Substitutional Zr on the Hf site (Zr_Hf) (site 1 of 2) in Hf₃Si₃P₈ in Imm2, orthorhombic (1/6 substitution) was studied in r²SCAN, where its density of states within about 0.4 eV of the Fermi energy equals 0.291 states/eV per atom.
Within RPBE, a sheet of HfS₃ (hafnium trisulphide) is found to have an electron affinity χ of 4.67 eV.
Rh₃Li₂NaO₆ in C2/m, monoclinic was studied in SevenNet-l3i5 (machine-learned potential), where its formation enthalpy equals -1.17 eV/atom.
A neutral Al-on-As antisite (Al_As) (site 4 of 4) in Al₃As₂Sb in P3m1, trigonal (36-site supercell, all Δμ = 0 relative to the elemental phases) was studied in PET-OMat-S (machine-learned potential), where its formation energy E_f equals 3.17 eV.
a Cd₃S₂Te(11-20) slab in P-3m1, trigonal (d_slab = 8.0 Å) was studied in PBE, where its electron affinity χ equals 4.71 eV.
A neutral missing Zn atom (v_Zn) in ZnNaAs in P4/nmm, tetragonal (simulation box of 24 atoms) was studied in revPBE+D3(BJ) (remark: doubtful), where its cell spin magnetic moment equals 0.000 Bohr magnetons.
Within PBE, substitutional S on the O site (S_O) (site 2 of 6) in Zn₅MgO₆ in P3m1, trigonal (1/18 substitution) is found to have a lattice constant a of 3.316 angstrom, a lattice constant c of 15.95 angstrom, a mean distance between the dopant and its 4 nearest neighbours of 2.272 angstrom and a relative variation of the volume per atom of 2.887 %.
an ordered InP₀.₅As₀.₅(110) slab in I-42d, tetragonal (d_slab = 8.5 Å) was studied in HSE06@PBE, where its ionisation energy equals 5.39 eV.
Within r²SCAN, a NbHfNO₃(100) slab in P2₁, monoclinic (d_slab = 14.9 Å) is found to have an average distance from each atom to its closest neighbor of 1.987 angstrom, a slab thickness between the outermost nuclei of 14.21 angstrom and a separation of the closest pair of atoms of 1.846 angstrom.
Within PBE+D3(BJ), a sheet of 1T-hafnium(IV) selenide in P-3m1, trigonal (4 monolayers) is found to have an ionisation energy of 5.43 eV.
Within PBE+D3(BJ), a sheet of GdYBr6 in C2 (2 layers) is found to have a maximum spin magnetic moment on a single atom of 6.765 Bohr magnetons.
Within SevenNet-l3i5+D3(BJ) (machine-learned potential), substitutional F on the O site (F_O) in CdO (cadmium monoxide) in P4₂/mnm, tetragonal (1/16 substitution) is found to have a substitutional energy of -1.28 eV.
Within PBEsol, an AlAg(11-20) slab in R-3m, rhombohedral (d_slab = 5.8 Å) is found to have an average distance from each atom to its closest neighbor of 2.634 angstrom, a slab thickness between the outermost nuclei of 4.221 angstrom and a separation of the closest pair of atoms of 2.619 angstrom.
A neutral missing Sc atom (v_Sc) (next to 2 Se and 4 Te) in GeSc₂SeTe₃ in Imm2, orthorhombic (35-site supercell, all Δμ = 0 relative to the elemental phases) was studied in PBEsol, where its formation energy E_f equals 4.17 eV.
a Mg₃SSeTe(100) slab in Imm2, orthorhombic (d_slab = 4.3 Å) was studied in r²SCAN (remark: doubtful: the cells may differ in a second way, such as a distortion that only some of them made, so their differences needn't come from the stated change), where its ionisation energy equals 5.71 eV.
a SnGe₂N₄(010) slab in P2₁/m, monoclinic (d_slab = 6.4 Å) was studied in PBE0@PBE, where its electron affinity χ equals 4.94 eV.